Simulation summary

Task: estimate the HSE06 hybrid DFT result for substitutional Bi on the Si site in low quartz (SiO2) (total spin moment of 0 μB in the +1 charge state and 1 μB in the 0 charge state) (remark: such barriers missed their lab check, and real ones can be far lower).
Answer: classical capture barrier from the configuration-coordinate curves (hole capture at charge 0) 0.16 eV and Marcus capture barrier (hole capture at charge 0) 0.14 eV

Q: What does PBE0-D3(BJ)/SMD//B3LYP-D4 with no outer waters give for the aqueous conversion of [Hg(C2H8N2)(H2O)3]²⁺ (distorted square pyramidal, singlet, ligand bound by 2 amine N) to [Hg(C2H9N2)(OH)]²⁺ (linear, singlet, ligand bound by 1 amine N, protonated at amine N) (balanced by liquid water; ligand, in any protonation state: ethylenediamine) (remark: not checked against measurements)?
A: The standard Gibbs energy change at 25 °C is -23.3 kJ/mol.

Q: What does B2GP-PLYP-D3(BJ)//ωB97X-D3(BJ) give for S–F bond cleavage on electron attachment to gas-phase SF giving F⁻ and neutral S (remark: not checked against measurements)?
A: The thermochemical threshold energy at 0 K is 0.18 eV.

Task: estimate the PW6B95-D3(BJ)//ωB97X-D3(BJ) result for the gas-phase protolysis MoO2Br2 + HCOOH → MoO2(HCOO)Br + HBr (remark: the same calculation in ωB97M-V missed its lab check on activation energies).
Answer: activation enthalpy at 298 K (from separated reactants, singlet path) 39.5 kJ/mol